DFT results

Al substituting for Ge (next to 1 Ge and 3 Si) in Ge3Si (space group P63mc) (under -1.6% of biaxial strain in the (0001) plane, 16.7% Al) was studied in PBE0 (remark: doubtful), where its net spin magnetization integrated over the cell equals 0.009 Bohr magnetons and its maximum atom-resolved spin moment equals 0.002 Bohr magnetons.
Within revTPSS, a neutral B vacancy in w-BN (space group P63mc) (48-atom cell) (remark: doubtful: the moment doesn't fit the electron count, so bands are partly filled on this k-mesh) is found to have a net spin magnetization integrated over the cell of 1.863 Bohr magnetons and a maximum atom-resolved spin moment of 0.395 Bohr magnetons.
V_Ba[0] in Ba2ZrTiO6 (space group Fm-3m) (40-atom cell) was studied in PBE (remark: doubtful: the moment doesn't fit the electron count, so bands are partly filled on this k-mesh), where its net spin magnetization integrated over the cell equals 0.645 Bohr magnetons and its maximum atom-resolved spin moment equals 0.037 Bohr magnetons.
Within PBEsol, a neutral Zn-on-C antisite in smithsonite (ZnCO3) (space group R-3c) (40-atom cell) is found to have a net spin magnetization integrated over the cell of 2 Bohr magnetons and a maximum atom-resolved spin moment of 0.341 Bohr magnetons.
Within WC, a neutral Ni vacancy (3-fold site) in Ni20B6Sn3 (space group Fm-3m) (29-atom cell) (remark: doubtful) is found to have a net spin magnetization integrated over the cell of 0.000 Bohr magnetons.
Within r2SCAN, a neutral Cd vacancy (site 2 of 3) in Cd3Zn3S5Se (space group P3m1) (36-atom cell) (remark: doubtful: the moment doesn't fit the electron count, so bands are partly filled on this k-mesh) is found to have a net spin magnetization integrated over the cell of 0.607 Bohr magnetons and a maximum atom-resolved spin moment of 0.101 Bohr magnetons.
Within PBE+D3(BJ), V_Ga[0] in β-GaS (32-atom cell) (remark: doubtful: the moment doesn't fit the electron count, so bands are partly filled on this k-mesh) is found to have a net spin magnetization integrated over the cell of 0.818 Bohr magnetons and a maximum atom-resolved spin moment of 0.085 Bohr magnetons.
Within PBE, V_Zn[0] in ordered Mg0.5Zn0.5O (space group P3m1) (36-atom cell) is found to have a net spin magnetization integrated over the cell of 2 Bohr magnetons and a maximum atom-resolved spin moment of 0.272 Bohr magnetons.
Within AM05, N_i[0] in ordered Ge2.5Si0.5N4 (space group I-4) (28-atom cell) is found to have a net spin magnetization integrated over the cell of 1 Bohr magnetons and a maximum atom-resolved spin moment of 0.309 Bohr magnetons.
Within SCAN, V_Al[0] (next to 4 As) in ordered AlAs0.5Sb0.5 (space group P-4m2) (32-atom cell) (remark: doubtful) is found to have a net spin magnetization integrated over the cell of 0.259 Bohr magnetons and a maximum atom-resolved spin moment of 0.037 Bohr magnetons.
Within r2SCAN, B_Ge in SnGeSiN4 (space group P21/m) (25% B) is found to have a net spin magnetization integrated over the cell of 1 Bohr magnetons and a maximum atom-resolved spin moment of 0.331 Bohr magnetons.
Within PBEsol, C_N (next to 4 Al) in ordered In0.5Al0.5N (space group P3m1) (25% C) (remark: doubtful) is found to have a net spin magnetization integrated over the cell of 0.277 Bohr magnetons and a maximum atom-resolved spin moment of 0.080 Bohr magnetons.
Within LDA, V_Ge[0] in zinc-blende Si0.5Ge0.5 (54-atom cell) (remark: doubtful) is found to have a net spin magnetization integrated over the cell of 0.249 Bohr magnetons and a maximum atom-resolved spin moment of 0.041 Bohr magnetons.
Within r²SCAN+D3(BJ), Sb_W (next to 3 S, 2 Se and 1 Te) in W5S4Se2Te4 (space group Cm) (10% Sb) is found to have a net spin magnetization integrated over the cell of 0.998 Bohr magnetons and a maximum atom-resolved spin moment of 0.358 Bohr magnetons.
Within PBE, F_O (site 2 of 6) in HgZnSeSO8 (space group Pm) (1 in 16) is found to have a net spin magnetization integrated over the cell of 0.926 Bohr magnetons and a maximum atom-resolved spin moment of 0.135 Bohr magnetons.
Within r2SCAN, V_Ge[0] in argutite (GeO2) (24-atom cell) is found to have a net spin magnetization integrated over the cell of 4 Bohr magnetons and a maximum atom-resolved spin moment of 0.498 Bohr magnetons.
Cd_In in ordered Al0.75In0.25N (space group P-43m) (1 in 4) was studied in revTPSS, where its net spin magnetization integrated over the cell equals 1 Bohr magnetons and its maximum atom-resolved spin moment equals 0.117 Bohr magnetons.
Within PBEsol, Se_Sb[0] in NaSbSeTe (space group R3m) (28-atom cell) (remark: doubtful) is found to have a net spin magnetization integrated over the cell of 0.499 Bohr magnetons and a maximum atom-resolved spin moment of 0.108 Bohr magnetons.
V_Se[0] (site 2 of 2) in Mn6TeSe5 (space group R32) (24-atom cell) was studied in AM05 (remark: doubtful), where its net spin magnetization integrated over the cell equals 0.126 Bohr magnetons and its maximum atom-resolved spin moment equals 4.133 Bohr magnetons.
Sn_As (site 4 of 4) in ordered In0.25Al0.75As (space group R3m) (6.25% Sn) was studied in PBE (remark: doubtful: the moment doesn't fit the electron count, so bands are partly filled on this k-mesh), where its net spin magnetization integrated over the cell equals 0.559 Bohr magnetons and its maximum atom-resolved spin moment equals 0.121 Bohr magnetons.
Within PBEsol, Te substituting for Bi in cubic Li3Bi (space group Fm-3m) (1 in 8) (remark: doubtful: the moment doesn't fit the electron count, so bands are partly filled on this k-mesh) is found to have a net spin magnetization integrated over the cell of 0.778 Bohr magnetons and a maximum atom-resolved spin moment of 0.032 Bohr magnetons.
Within WC, Si_Al in InGaAlAs3 (space group P3m1) (25% Si) (remark: doubtful) is found to have a net spin magnetization integrated over the cell of 0.336 Bohr magnetons and a maximum atom-resolved spin moment of 0.045 Bohr magnetons.
Within r2SCAN, V_Cl[0] (13-fold site) in Ba3CaF4Cl4 (space group I4mm) (24-atom cell) is found to have a net spin magnetization integrated over the cell of 1 Bohr magnetons and a maximum atom-resolved spin moment of 0.019 Bohr magnetons.
Within r2SCAN, Fe_Co in rutile-type CoF2 (under -1.6% of biaxial strain in the (001) plane, 1 in 8) is found to have a net spin magnetization integrated over the cell of 25 Bohr magnetons and a maximum atom-resolved spin moment of 3.409 Bohr magnetons.